Calculated properties

LDA + Landauer transport gives manganese incorporated on the aluminum sublattice at the Σ5 (310) symmetric tilt grain boundary about [001] in CsCl-type RuAl (solute coverage of 1.18 nm⁻²) (remark: the same calculation in r2SCAN missed its lab check on pure metals' clean boundaries; what a magnetic solute adds depends strongly on the functional; may not be converged) a RA_↑ of 4.44 fΩ m² and a RA_↓ of 4.37 fΩ m².